Relaxed structures from a DFT study of a C vacancy near the interface of SiO2 on 4H-SiC(1-100)

They can include metastable forms and reference structures, such as a clean host or a free molecule. Learned potentials proposed many of the starting structures, and made any amorphous part.

A periodic cell (C79H4O69Si112, charge -1, net moment 1 μB), relaxed in r2SCAN:
264
Lattice="12.3112 0 0 0 10.0772 0 -0.1149 0.7693 25.09" pbc="T T T"
Si 7.599 5.209 0.17
Si 4.489 5.351 0.161
C 7.755 7.111 0.19
C 1.481 7.21 0.241
C 4.59 7.256 0.152
H 3.038 10.063 0.179
Si 10.724 5.111 0.344
Si 1.456 5.312 0.317
C 10.731 7.024 0.381
Si 6.167 2.799 0.841
C 6.015 4.679 0.981
Si 8.889 2.581 1.099
Si 3.055 2.811 1.111
C 9.105 4.482 1.077
Si 3.049 7.802 1.135
Si 6.169 7.817 1.051
Si 12.273 2.664 1.184
C 12.285 4.546 1.176
C 3.018 4.707 1.172
Si 9.212 7.747 1.212
Si 12.272 7.767 1.194
C 9.196 9.627 1.244
C 12.23 9.649 1.207
C 3.056 9.668 1.205
C 6.205 9.745 1.169
C 4.637 2.154 1.945
Si 1.504 0.217 2.048
Si 4.617 0.26 2.019
C 1.543 2.108 2.032
C 10.7 2.082 2.044
Si 10.73 0.202 2.132
Si 7.714 0.09 2.195
O 8.03 1.761 2.53
Si 6.113 5.208 2.822
C 6.158 7.12 2.845
Si 9.178 5.161 2.877
Si 12.283 5.196 2.95
Si 3.048 5.258 2.941
C 3.059 7.147 2.914
C 9.212 7.067 2.949
C 12.293 7.098 2.948
C 7.646 4.538 3.735
Si 1.534 2.708 3.818
Si 4.617 2.713 3.753
Si 10.751 2.681 3.811
C 1.519 4.598 3.837
C 4.6 4.604 3.788
C 10.728 4.572 3.81
Si 1.52 7.747 3.826
Si 7.673 7.676 3.838
Si 10.753 7.711 3.841
Si 4.612 7.753 3.774
C 1.511 9.635 3.824
C 4.606 9.641 3.795
C 7.679 9.556 3.915
C 10.75 9.598 3.875
Si 7.727 2.689 4.045
Si -0.018 0.179 4.73
Si 3.064 0.187 4.693
Si 6.124 0.153 4.726
C 6.122 2.034 4.676
C -0.01 2.074 4.707
C 3.081 2.082 4.679
Si 9.233 0.151 4.774
C 9.283 2.04 4.798
Si 7.67 5.124 5.57
Si 1.516 5.212 5.612
Si 4.6 5.22 5.574
Si 10.743 5.206 5.597
C 1.521 7.112 5.61
C 4.609 7.117 5.566
C 7.678 7.052 5.602
C 10.755 7.096 5.615
Si 6.171 2.698 6.441
Si -0.021 2.694 6.483
Si 3.069 2.696 6.458
Si 9.224 2.7 6.526
C 3.064 4.586 6.487
C 6.115 4.577 6.466
C 9.229 4.58 6.498
C 12.28 4.582 6.497
Si -0.023 7.73 6.503
Si 3.071 7.734 6.477
Si 6.15 7.713 6.474
Si 9.212 7.706 6.498
C -0.018 9.618 6.507
C 3.061 9.623 6.478
C 6.142 9.605 6.497
C 9.226 9.598 6.533
C 4.613 2.065 7.323
C 1.518 2.069 7.354
C 7.68 2.052 7.378
C 10.777 2.073 7.426
Si 4.602 10.249 7.358
Si 7.683 10.242 7.386
Si 1.521 10.253 7.375
Si 10.765 10.253 7.411
Si 6.128 5.207 8.228
Si 3.07 5.208 8.272
Si 9.223 5.213 8.266
Si 12.267 5.21 8.278
C -0.03 7.105 8.294
C 3.073 7.105 8.27
C 6.155 7.099 8.254
C 9.22 7.103 8.285
Si 1.503 2.685 9.124
Si 4.607 2.69 9.075
Si 7.674 2.689 9.13
C 1.501 4.576 9.149
C 7.664 4.579 9.103
Si 4.632 7.718 9.143
C 4.606 9.602 9.13
Si 10.769 2.699 9.2
C 4.617 4.578 9.171
C 10.739 4.59 9.223
Si 1.524 7.73 9.152
Si 7.684 7.73 9.161
Si 10.739 7.733 9.191
C 1.513 9.617 9.16
C 7.689 9.613 9.163
C 10.768 9.621 9.192
C 3.065 2.034 9.917
C 6.118 2.056 9.97
C 9.208 2.065 10.036
Si 3.071 10.214 10.011
Si 6.138 10.25 10.002
C 0.004 2.085 10.121
Si -0.011 10.259 10.089
Si 9.226 10.259 10.056
Si 7.655 5.219 10.848
Si 1.493 5.222 10.914
C 1.528 7.114 10.935
C 4.672 7.099 10.937
Si 4.656 5.203 10.98
Si 10.727 5.243 11.024
C 7.688 7.117 10.952
C 10.72 7.136 11.007
Si 3.047 2.687 11.611
Si 6.074 2.664 11.717
Si 9.218 2.675 11.803
C 3.041 4.575 11.75
C 9.128 4.55 11.786
Si 3.118 7.683 11.779
Si -0.019 7.752 11.814
Si 6.18 7.786 11.839
C 3.081 9.555 11.802
C 6.145 9.661 11.775
Si -0.002 2.743 11.931
C 6.214 4.537 11.867
C -0.034 4.638 11.934
Si 9.183 7.802 11.887
C -0.012 9.614 11.889
C 9.228 9.68 11.851
C 4.524 2.076 12.599
C 7.611 2.106 12.642
C 1.622 2.039 12.654
C 10.746 2.077 12.725
Si 1.574 10.212 12.687
Si 4.598 10.262 12.66
Si 7.655 10.317 12.682
Si 10.769 10.281 12.795
O 8.704 4.932 13.161
O 3.284 6.913 13.239
O -0.051 7.097 13.322
Si 7.158 4.437 13.527
Si 2.995 5.32 13.453
O 6.386 7.483 13.475
O 8.979 7.552 13.526
Si 0.093 5.497 13.613
H 10.679 2.465 13.751
O 7.313 2.825 13.898
O 2.132 2.504 13.96
Si 3.775 2.761 14.127
H 4.628 9.809 14.067
O 1.57 5.229 14.207
O 1.712 9.715 14.225
O 7.614 9.712 14.202
O 4.012 4.39 14.332
Si 7.658 8.082 14.346
O 10.823 9.823 14.374
O 11.38 5.089 14.795
O 6.654 5.113 14.877
O 4.208 2.072 15.5
O 2.784 7.745 15.738
Si 1.749 9.001 15.665
O 7.646 7.812 15.945
Si 11.182 9.415 15.902
O 0.228 8.519 15.978
Si 11.321 4.69 16.358
Si 6.1 5.167 16.388
O 11.01 3.102 16.451
O 5.064 6.416 16.455
O 9.947 8.689 16.618
O 2.268 10.107 16.746
O 11.516 0.623 16.808
Si 3.974 7.532 16.83
Si 4.187 2.845 16.921
O 5.476 3.792 16.974
O 2.942 3.867 17.08
O 0.434 4.943 17.132
O 10.104 5.463 17.07
O 4.609 9.033 17.1
O 7.399 5.288 17.296
Si 8.497 8.36 17.252
Si 11.689 2.046 17.472
O 0.927 2.44 17.722
Si 3.571 10.159 17.722
Si 1.523 3.946 17.831
O 4.154 1.582 17.945
Si 8.791 5.546 18.017
O 7.762 9.645 17.975
O 3.223 7.11 18.21
O 8.679 7.154 18.357
O 11.016 2.166 18.928
O 8.902 4.372 19.148
O 3.156 9.603 19.189
O 1.807 4.37 19.362
Si 8.01 10.22 19.511
Si 3.319 8.023 19.55
O 9.586 9.81 19.621
O 7.887 1.806 19.789
O 4.822 7.794 20.089
Si 8.562 3.268 20.323
O 11.692 8.19 20.343
Si 11.281 2.19 20.529
O 2.086 7.614 20.484
O 7 9.34 20.486
Si 10.676 9.409 20.746
Si 1.201 4.377 20.863
O 11.549 0.673 21.033
O 0.201 3.114 20.996
O 0.366 5.765 21.043
O 9.907 2.813 21.107
Si 0.601 7.37 21.077
Si 6.086 8.078 21.053
O 6.926 6.694 21.2
O 7.798 4.217 21.432
O 2.426 4.194 21.931
O 9.69 9.052 21.963
Si 7.798 5.694 22.148
O 9.221 6.505 22.345
O 5.415 8.294 22.498
O 0.603 7.924 22.577
Si 9.357 7.968 23.081
O 2.9 9.035 23.125
Si 2.716 4.557 23.488
Si 4.448 8.939 23.606
O 4.046 5.502 23.732
O 7.3 5.499 23.685
Si 1.37 8.831 23.659
O 0.675 10.323 23.676
O 5.025 10.46 23.699
O 7.664 1.128 23.923
O 1.419 5.458 23.894
O 7.971 8.331 23.892
O 10.417 1.093 23.997
H 10.701 5.506 24.011
O 10.632 8.172 24.066
Si 6.137 1.208 24.529
O 5.651 2.763 24.513
O 2.832 3.308 24.549
Si 11.95 1.094 24.601
Si 9.022 1.408 24.804
O -0.053 2.699 24.779

A periodic cell (C79H4O69Si112, charge -2), relaxed in r2SCAN:
264
Lattice="12.3112 0 0 0 10.0772 0 -0.1149 0.7693 25.09" pbc="T T T"
C 4.616 7.142 0.15
Si 4.616 5.203 0.209
Si 7.639 5.178 0.214
C 7.773 7.074 0.194
C 1.51 7.167 0.247
H 3.054 10.017 0.186
Si 10.787 5.176 0.344
Si 1.526 5.269 0.325
C 10.767 7.06 0.362
Si 12.281 2.646 1.148
Si 3.136 2.743 1.145
Si 9.046 2.75 1.071
C 6.156 4.571 1.109
C 9.208 4.604 1.095
Si 3.083 7.743 1.132
Si 6.162 7.726 1.062
C 0.016 4.537 1.169
C 3.08 4.645 1.191
Si 9.216 7.783 1.182
Si 12.294 7.772 1.179
C 3.052 9.611 1.208
C 6.137 9.552 1.16
C 12.238 9.649 1.201
C 9.189 9.665 1.165
Si 6.69 2.509 1.459
Si 1.509 0.196 2.037
Si 4.617 0.196 2.029
C 1.543 2.085 2.021
C 10.671 2.1 2.029
Si 7.594 0.209 2.071
Si 10.693 0.209 2.077
C 4.63 2.055 2.053
Si 3.066 5.233 2.948
Si 6.128 5.214 2.872
Si 9.173 5.225 2.897
Si 12.284 5.201 2.939
C 3.054 7.126 2.926
C 6.135 7.112 2.878
C 9.198 7.125 2.938
C 12.28 7.105 2.94
Si 7.511 2.766 3.728
Si 1.503 2.702 3.802
Si 4.573 2.685 3.79
Si 10.687 2.709 3.784
C 1.511 4.595 3.839
C 4.592 4.588 3.817
C 10.721 4.6 3.805
C 7.651 4.661 3.841
Si 1.511 7.747 3.813
Si 7.648 7.742 3.808
Si 10.732 7.746 3.818
Si 4.605 7.75 3.787
C 1.492 9.634 3.824
C 4.587 9.627 3.823
C 10.719 9.632 3.844
C 7.648 9.608 3.857
C 9.133 2.092 4.648
Si 3.043 0.188 4.691
Si 6.117 0.196 4.705
Si 9.167 0.198 4.698
Si 12.261 0.193 4.7
C 3.02 2.081 4.713
C 6.071 2.078 4.748
C 12.247 2.089 4.687
Si 1.497 5.226 5.604
Si 4.584 5.222 5.576
Si 7.651 5.248 5.587
Si 10.72 5.23 5.576
C 1.5 7.122 5.608
C 4.587 7.12 5.586
C 7.655 7.134 5.613
C 10.73 7.124 5.604
Si 9.164 2.712 6.435
Si 3.023 2.706 6.465
Si 6.102 2.709 6.465
Si 12.25 2.71 6.456
C 3.038 4.598 6.5
C 6.109 4.598 6.478
C 9.194 4.601 6.482
C 12.254 4.602 6.491
Si 3.049 7.744 6.475
Si 12.265 7.748 6.486
Si 6.121 7.754 6.473
Si 9.19 7.76 6.479
C 3.031 9.633 6.486
C 6.112 9.636 6.494
C 9.197 9.648 6.496
C 12.264 9.636 6.491
C 4.561 2.084 7.348
C 1.468 2.084 7.358
C 7.646 2.086 7.358
C 10.719 2.097 7.374
Si 1.488 10.267 7.362
Si 4.573 10.267 7.351
Si 7.654 10.271 7.36
Si 10.73 10.276 7.375
Si 6.107 5.23 8.23
Si 9.195 5.232 8.249
Si 3.039 5.226 8.274
Si 12.246 5.229 8.267
C 3.046 7.121 8.277
C 6.128 7.121 8.257
C 9.197 7.128 8.27
C 12.258 7.124 8.286
Si 1.465 2.701 9.117
Si 4.571 2.709 9.082
Si 7.649 2.713 9.111
C 7.643 4.601 9.102
Si 1.497 7.747 9.146
Si 4.606 7.737 9.141
Si 7.661 7.754 9.146
C 4.578 9.62 9.13
C 7.665 9.639 9.149
Si 10.728 2.718 9.162
C 1.471 4.592 9.152
C 4.592 4.598 9.177
C 10.713 4.61 9.21
Si 10.715 7.755 9.173
C 1.483 9.634 9.157
C 10.74 9.645 9.172
C 3.028 2.052 9.922
C 6.093 2.075 9.964
C 9.18 2.084 10.022
Si 3.041 10.232 10.004
Si 6.113 10.268 9.991
Si 9.201 10.278 10.039
C -0.038 2.103 10.106
Si -0.042 10.276 10.075
Si 7.634 5.239 10.84
Si 1.467 5.239 10.912
C 1.502 7.13 10.936
C 4.648 7.118 10.939
C 7.667 7.138 10.944
Si 4.632 5.224 10.977
Si 10.703 5.261 11.009
C 10.698 7.155 10.995
Si 3.015 2.703 11.611
Si 6.053 2.68 11.709
C 3.016 4.591 11.75
Si 9.194 2.69 11.787
C 9.108 4.566 11.775
Si 3.093 7.701 11.775
Si -0.046 7.766 11.809
Si 6.159 7.805 11.832
C 3.057 9.572 11.798
C 6.123 9.68 11.768
C 9.207 9.698 11.841
Si -0.035 2.757 11.919
C 6.193 4.554 11.862
C 12.248 4.653 11.931
Si 9.162 7.82 11.873
C -0.036 9.63 11.886
C 4.498 2.095 12.594
C 7.588 2.121 12.633
C 1.592 2.053 12.652
C 10.717 2.091 12.719
Si 1.551 10.225 12.686
Si 4.575 10.28 12.651
Si 7.634 10.332 12.672
Si 10.746 10.296 12.789
O 8.688 4.947 13.153
O 3.26 6.932 13.238
O 12.222 7.108 13.318
Si 2.971 5.339 13.449
Si 7.143 4.451 13.516
O 6.37 7.502 13.47
O 8.965 7.569 13.514
Si 0.065 5.509 13.613
H 10.648 2.484 13.742
O 7.299 2.84 13.891
O 2.103 2.523 13.958
Si 3.748 2.779 14.122
H 4.609 9.828 14.059
O 1.546 5.251 14.201
O 1.708 9.724 14.225
O 7.599 9.728 14.194
O 3.985 4.408 14.331
Si 7.646 8.097 14.337
O 10.814 9.836 14.371
O 11.376 5.094 14.815
O 6.639 5.126 14.864
O 4.186 2.085 15.491
O 2.789 7.745 15.745
Si 1.755 9.003 15.664
O 7.644 7.819 15.935
Si 11.182 9.413 15.894
O 0.231 8.521 15.967
Si 11.334 4.685 16.378
Si 6.109 5.166 16.383
O 11.021 3.097 16.464
O 5.077 6.418 16.459
O 9.954 8.669 16.604
O 11.513 0.616 16.808
Si 3.987 7.534 16.834
O 2.276 10.101 16.753
Si 4.189 2.847 16.918
O 5.483 3.789 16.959
O 2.953 3.874 17.098
O 10.123 5.456 17.1
O 4.623 9.037 17.087
O 0.447 4.932 17.152
Si 8.502 8.352 17.245
O 7.422 5.268 17.271
Si 11.703 2.035 17.481
O 0.946 2.424 17.706
Si 3.584 10.154 17.724
O 4.166 1.58 17.935
Si 1.534 3.931 17.854
Si 8.797 5.531 18.029
O 7.783 9.644 17.964
O 3.256 7.112 18.219
O 8.671 7.143 18.348
O 11.051 2.154 18.943
O 8.896 4.357 19.157
O 3.187 9.596 19.192
O 1.82 4.325 19.388
Si 8.04 10.198 19.511
Si 3.351 8.017 19.57
O 9.618 9.788 19.601
O 7.91 1.783 19.787
O 4.845 7.786 20.121
Si 8.567 3.249 20.341
O 11.721 8.153 20.349
O 2.105 7.597 20.475
O 7.034 9.309 20.468
Si 11.297 2.16 20.551
Si 10.688 9.364 20.746
Si 1.236 4.332 20.906
O 0.221 3.077 21.024
O 11.554 10.713 21.036
O 9.921 2.794 21.108
O 0.415 5.731 21.07
Si 0.633 7.341 21.094
Si 6.122 8.066 21.083
O 6.934 6.666 21.232
O 7.784 4.183 21.437
O 9.672 8.964 21.917
O 2.472 4.128 21.955
Si 7.803 5.651 22.185
O 9.248 6.43 22.323
O 5.48 8.35 22.519
O 0.647 7.903 22.586
Si 9.373 7.893 23.069
O 2.96 8.975 23.122
Si 2.799 4.477 23.522
O 7.321 5.481 23.719
Si 1.438 8.79 23.673
Si 4.499 8.94 23.65
O 0.789 10.297 23.694
O 5.001 10.506 23.749
O 4.158 5.365 23.766
O 10.519 0.815 23.875
O 7.667 0.883 23.866
O 1.512 5.406 23.906
O 7.989 8.239 23.873
H 10.748 5.531 24.021
O 10.657 8.134 24.024
Si 11.99 1.028 24.57
Si 6.204 1.115 24.624
Si 9.096 1.224 24.585
O 2.9 3.223 24.576
O 9.241 2.85 24.672
O -0.077 2.648 24.753
O 6.112 2.695 24.953

A periodic cell (C79H4O69Si112, charge +2), relaxed in HSE06:
264
Lattice="12.3112 0 0 0 10.0772 0 -0.1149 0.7693 25.09" pbc="T T T"
Si 7.627 5.162 0.151
Si 4.481 5.345 0.159
C 7.768 7.075 0.211
C 1.493 7.198 0.247
C 4.613 7.238 0.164
H 3.037 10.038 0.186
Si 10.751 5.119 0.34
Si 1.467 5.312 0.32
C 10.734 7.024 0.378
Si 5.78 2.845 0.987
C 6.06 4.621 1.046
Si 9.254 2.56 1.125
Si 2.971 2.814 1.122
C 9.124 4.434 1.088
Si 3.05 7.776 1.146
Si 6.178 7.771 1.075
Si 0.007 2.665 1.187
C 12.297 4.54 1.19
C 3.026 4.7 1.194
Si 9.22 7.728 1.227
Si 12.284 7.751 1.196
C 3.051 9.643 1.21
C 12.244 9.635 1.21
C 6.202 9.704 1.196
C 9.208 9.641 1.256
Si 4.59 0.195 2.045
C 4.528 2.103 2.016
Si 1.506 0.189 2.067
Si 10.763 0.157 2.147
C 1.533 2.087 2.057
C 10.761 2.054 2.08
Si 7.699 0.092 2.159
O 7.793 1.971 2.203
Si 6.102 5.217 2.895
Si 9.197 5.16 2.902
C 3.06 7.142 2.926
C 6.156 7.112 2.863
Si 12.29 5.199 2.963
Si 3.04 5.259 2.965
C 9.213 7.063 2.957
C 12.294 7.095 2.952
Si 1.523 2.706 3.842
Si 4.571 2.72 3.823
Si 10.763 2.693 3.846
C 7.649 4.541 3.762
C 1.516 4.592 3.85
C 4.588 4.599 3.807
C 10.733 4.571 3.813
Si 1.518 7.741 3.844
Si 4.603 7.745 3.801
Si 7.676 7.698 3.831
C 1.51 9.629 3.833
C 4.603 9.639 3.81
Si 7.69 2.687 3.905
Si 10.759 7.703 3.857
C 7.68 9.608 3.884
C 10.751 9.597 3.882
Si 3.052 0.176 4.719
Si 6.122 0.162 4.734
C -0.02 2.067 4.714
C 3.058 2.073 4.703
C 6.133 2.057 4.652
C 9.22 2.055 4.716
Si -0.015 0.169 4.751
Si 9.23 0.154 4.771
Si 1.509 5.219 5.632
Si 4.589 5.221 5.599
Si 7.668 5.199 5.596
Si 10.743 5.209 5.607
C 1.517 7.111 5.613
C 4.603 7.115 5.574
C 7.674 7.091 5.589
C 10.753 7.096 5.617
Si -0.028 2.695 6.497
Si 3.049 2.697 6.485
Si 6.136 2.691 6.469
Si 9.222 2.691 6.515
C 3.058 4.586 6.495
C 6.126 4.575 6.454
C 9.209 4.575 6.476
C 12.272 4.582 6.497
Si -0.024 7.727 6.52
Si 3.061 7.731 6.498
Si 6.137 7.726 6.486
Si 9.217 7.72 6.506
C -0.022 9.616 6.508
C 3.053 9.62 6.482
C 6.138 9.616 6.486
C 9.22 9.611 6.517
C 4.601 2.062 7.314
C 7.671 2.063 7.345
C 1.504 2.067 7.354
C 10.758 2.071 7.395
Si 1.514 10.249 7.391
Si 4.593 10.244 7.368
Si 7.678 10.246 7.387
Si 10.761 10.249 7.415
Si 6.127 5.211 8.24
C 6.149 7.101 8.241
Si 3.057 5.212 8.292
Si 9.213 5.214 8.273
Si 12.264 5.213 8.292
C -0.034 7.105 8.291
C 3.066 7.105 8.27
C 9.215 7.104 8.268
Si 1.492 2.686 9.133
Si 4.601 2.693 9.082
Si 7.669 2.695 9.129
C 1.493 4.575 9.145
C 7.66 4.58 9.089
Si 4.626 7.719 9.149
C 4.601 9.602 9.12
C 7.686 9.619 9.144
Si 10.758 2.7 9.195
C 4.613 4.581 9.159
C 10.73 4.591 9.207
Si 1.517 7.731 9.162
Si 7.679 7.734 9.159
Si 10.735 7.734 9.195
C 1.507 9.617 9.157
C 10.762 9.623 9.179
C 3.06 2.034 9.901
C 6.115 2.057 9.949
C 9.2 2.067 10.014
Si 3.066 10.214 10.015
Si 6.133 10.252 9.997
C -0.009 2.084 10.102
Si -0.017 10.258 10.094
Si 9.222 10.261 10.053
Si 7.65 5.223 10.844
Si 1.484 5.223 10.921
C 1.521 7.114 10.929
C 4.671 7.101 10.924
C 7.684 7.121 10.931
Si 4.652 5.208 10.982
Si 10.719 5.245 11.024
C 10.712 7.138 10.991
Si 3.042 2.688 11.605
Si 6.071 2.665 11.709
C 3.037 4.576 11.731
Si 9.213 2.675 11.792
C 6.21 4.537 11.843
C 9.121 4.553 11.776
Si 3.114 7.685 11.773
Si -0.027 7.751 11.81
Si 6.179 7.795 11.831
C 3.08 9.557 11.788
C 6.142 9.668 11.754
C 9.225 9.686 11.834
Si -0.008 2.742 11.925
C -0.043 4.637 11.921
Si 9.175 7.81 11.877
C -0.015 9.615 11.881
C 1.62 2.04 12.643
C 4.519 2.08 12.578
C 7.607 2.112 12.626
Si 4.596 10.269 12.648
C 10.74 2.078 12.706
Si 1.575 10.212 12.688
Si 7.652 10.324 12.667
Si 10.766 10.284 12.794
O 8.694 4.935 13.124
O 3.287 6.91 13.218
O 12.237 7.09 13.304
Si 2.99 5.323 13.442
Si 7.155 4.438 13.514
O 6.387 7.496 13.453
O 8.968 7.558 13.501
Si 0.081 5.496 13.615
H 10.671 2.469 13.73
O 2.127 2.518 13.919
O 7.315 2.826 13.86
Si 3.767 2.769 14.116
H 4.637 9.816 14.051
O 1.564 5.235 14.178
O 1.735 9.705 14.212
O 7.609 9.72 14.177
O 4.005 4.392 14.306
Si 7.655 8.094 14.331
O 10.824 9.829 14.363
O 6.631 5.116 14.843
O 11.385 5.079 14.799
O 4.2 2.08 15.481
O 2.791 7.741 15.745
Si 1.764 9.001 15.665
O 7.652 7.83 15.923
Si 11.187 9.422 15.896
O 0.237 8.537 15.961
Si 11.339 4.69 16.368
Si 6.107 5.163 16.369
O 11.013 3.108 16.465
O 5.075 6.41 16.455
O 9.953 8.692 16.605
O 2.292 10.105 16.737
O 11.509 0.63 16.799
Si 3.988 7.527 16.829
Si 4.207 2.838 16.913
O 5.492 3.788 16.951
O 2.961 3.85 17.099
O 0.458 4.934 17.125
O 10.138 5.47 17.094
O 4.627 9.022 17.094
O 7.433 5.274 17.234
Si 8.503 8.366 17.232
Si 11.694 2.045 17.471
O 0.929 2.434 17.723
Si 3.597 10.156 17.705
Si 1.535 3.931 17.826
O 4.195 1.57 17.923
Si 8.798 5.551 17.991
O 7.777 9.653 17.962
O 3.256 7.11 18.222
O 8.664 7.155 18.332
O 11.03 2.149 18.937
O 8.875 4.396 19.148
O 3.186 9.613 19.179
O 1.8 4.351 19.367
Si 3.32 8.039 19.543
Si 8.004 10.234 19.487
O 9.568 9.811 19.651
O 7.88 1.815 19.78
O 4.788 7.794 20.17
Si 8.553 3.277 20.295
O 11.673 8.196 20.4
Si 11.269 2.196 20.531
O 2.07 7.654 20.47
O 6.99 9.357 20.469
Si 10.655 9.421 20.765
Si 1.193 4.364 20.853
O 0.183 3.118 21.028
O 11.511 0.686 21.08
O 9.893 2.833 21.097
O 0.395 5.768 21.068
Si 0.607 7.374 21.07
Si 6.088 8.114 21.051
O 6.918 6.729 21.258
O 7.783 4.216 21.433
O 2.424 4.166 21.943
O 9.669 9.044 21.993
Si 7.782 5.681 22.139
O 9.206 6.473 22.409
O 5.48 8.405 22.529
O 0.645 7.901 22.596
Si 9.35 7.949 23.087
O 2.929 9.067 23.173
Si 2.724 4.531 23.475
Si 4.476 8.984 23.612
O 7.281 5.463 23.699
Si 1.392 8.824 23.651
O 0.707 10.318 23.697
O 4.072 5.453 23.762
O 5.01 10.542 23.779
O 7.705 1.092 23.949
O 1.442 5.42 23.928
O 10.454 1.103 24.008
H 10.713 5.486 24.016
O 7.98 8.304 23.952
O 10.623 8.156 24.084
Si 6.207 1.146 24.59
Si 11.988 1.087 24.602
O 2.889 3.292 24.575
Si 9.069 1.366 24.794
O -0.036 2.695 24.8
O 6.018 2.783 24.77
